DFT results

Task: estimate the rev-vdW-DF2 result for orthorhombic PtTi<sub>2</sub>SiGe [Pmc2<sub>1</sub>] (remark: doubtful: it includes the strain energy of another functional's geometry).
Answer: energy of mixing ΔE<sub>mix</sub> (reference states: Ti<sub>2</sub>PtSi<sub>2</sub> and Ti<sub>2</sub>PtGe<sub>2</sub>, both in space group P4/mbm) 0.858 meV/atom